GaAl5N3P3 [Cm, monoclinic] by PBEsol (remark: doubtful) => directional harmonic mean hole mass ⟨1/mh*⟩⁻¹ 0.415 m0